DFT results

[r2SCAN] La8IrIn2 in C2/m, No. 12: bare Drude plasma energy = 2.30 eV, minimum unscreened plasma energy over polarizations = 1.84 eV, lowest bulk plasmon energy = 11.21 eV, negative of the ratio of the real to the imaginary part of the permittivity at 633 nm = 0.20, solar absorptance αs (opaque) = 38 %, visible transmittance T_vis at a film thickness of 10 nm = 20 %
[r2SCAN] YCoCuSi2 in I-4m2, No. 119: bare Drude plasma energy = 4.52 eV, minimum unscreened plasma energy over polarizations = 4.26 eV, lowest bulk plasmon energy = 16.67 eV, negative of the ratio of the real to the imaginary part of the permittivity at 633 nm = 0.14, solar absorptance αs (opaque) = 47 %, visible transmittance T_vis at a film thickness of 10 nm = 33 %
[r2SCAN] La4AgN in Pmmn, No. 59: bare Drude plasma energy = 2.41 eV, minimum unscreened plasma energy over polarizations = 2.18 eV, lowest bulk plasmon energy = 10.26 eV, negative of the ratio of the real to the imaginary part of the permittivity at 633 nm = 0.30, solar absorptance αs (opaque) = 44 %, visible transmittance T_vis at a film thickness of 10 nm = 37 %
[r2SCAN] La2Pt3Ga4Al in P-4m2: bare Drude plasma energy = 4.37 eV, minimum unscreened plasma energy over polarizations = 2.69 eV, lowest bulk plasmon energy = 13.83 eV, negative of the ratio of the real to the imaginary part of the permittivity at 633 nm = 0.29, solar absorptance αs (opaque) = 40 %, visible transmittance T_vis at a film thickness of 10 nm = 30 %
[r2SCAN] CaZn3Al2 in P6/mmm, No. 191: bare Drude plasma energy = 5.49 eV, minimum unscreened plasma energy over polarizations = 5.28 eV, lowest bulk plasmon energy = 12.43 eV, negative of the ratio of the real to the imaginary part of the permittivity at 633 nm = 0.25, solar absorptance αs (opaque) = 31 %, visible transmittance T_vis at a film thickness of 10 nm = 13 %
[r2SCAN] CaCuSn2 in Cmcm, No. 63: bare Drude plasma energy = 4.92 eV, minimum unscreened plasma energy over polarizations = 2.40 eV, lowest bulk plasmon energy = 12.56 eV, solar absorptance αs (opaque) = 44 %, visible transmittance T_vis at a film thickness of 10 nm = 25 %, energy width ΔE of the hyperbolic window = 0.00 eV
[r2SCAN] Mn5B3 in I4/mcm: bare Drude plasma energy = 2.90 eV, minimum unscreened plasma energy over polarizations = 2.61 eV, lowest bulk plasmon energy = 23.62 eV, solar absorptance αs (opaque) = 41 %, visible transmittance T_vis at a film thickness of 10 nm = 19 %, energy width ΔE of the hyperbolic window = 0.00 eV
[r2SCAN] YAuZnGa2 in I-4m2: bare Drude plasma energy = 5.98 eV, minimum unscreened plasma energy over polarizations = 5.53 eV, lowest bulk plasmon energy = 13.47 eV, negative of the ratio of the real to the imaginary part of the permittivity at 633 nm = 0.04, solar absorptance αs (opaque) = 40 %, visible transmittance T_vis at a film thickness of 10 nm = 31 %